formula  symmetry  case  functional  remark  result
SiO2  Fddd, #70  +3.6% axial strain in the [001] direction  DFT-LDA  -  hole effective mass m_h* harmonically averaged over directions 1.842 m_e; strain energy 4.873 meV per atom; stress along the uniaxial loading direction (positive for tension) 3.442 GPa
H2NbBiO6  R-3, #148  -  DFT (PBEsol)  doubtful  hole effective mass m_h* harmonically averaged over directions 0.983 m_e